crystal	system	theory	remark	log10 of the lowest-barrier F jump rate, s⁻¹, charge state +1, T = 100 °C	log10 of the lowest-barrier F jump rate, s⁻¹, charge state +1, T = 250 °C	log10 of the lowest-barrier F jump rate, s⁻¹, charge state +1, T = 400 °C
fluorine substituting for oxygen in amorphous indium zinc oxide with In:Zn = 1:2	site-averaged value	HSE06 + transition-state theory with r2SCAN prefactors	a learned potential made the glass; not checked against measurements; a lower hop is often missed; one hop doesn't show how mobile it is	-2.9	1.7	4.2